DFT results

[r²SCAN+rVV10] RbC6HO4Cl2·2H2O (P21/c): n-type DOS effective mass = 6.9 m0, effective density of states in the conduction band at 300 K = 4.6e+20 cm^-3, energy separation to the next conduction band = 0.00 eV, effective mass (holes) = 9.6 m0, density of states effective mass of holes = 9.8 m0, effective density of states in the valence band at 300 K = 7.8e+20 cm^-3
[r²SCAN+U] NaCrGe2O6 (C2/c): n-type DOS effective mass = 2.2 m0, effective density of states in the conduction band at 300 K = 8e+19 cm^-3, separation between the lowest conduction band and the next one of the same spin = 0.00 eV, energy of the opposite-spin conduction band minimum above the CBM = 0.50 eV, effective mass (holes) = 7.0 m0, density of states effective mass of holes = 5.5 m0
[r²SCAN+rVV10] lithium protactinium bromide (Li2PaBr6) (P-31m): n-type DOS effective mass = 13 m0, effective density of states in the conduction band at 300 K = 1.2e+21 cm^-3, separation between the lowest conduction band and the next one of the same spin = 0.00 eV, energy of the opposite-spin conduction band minimum above the CBM = 0.39 eV, density of states effective mass of holes = 23 m0, effective density of states in the valence band at 300 K = 2.7e+21 cm^-3
[r²SCAN] francium bismuth fluoride (FrBi2F7) (Cmmm): n-type DOS effective mass = 3.4 m0, effective density of states in the conduction band at 300 K = 1.5e+20 cm^-3, energy separation to the next conduction band = 0.04 eV, effective mass (holes) = 0.80 m0, density of states effective mass of holes = 1.6 m0, effective density of states in the valence band at 300 K = 4.9e+19 cm^-3